## MgZn4SeTe4 (space group R3m)
TASK results
computed band-gap energy: 2.1 eV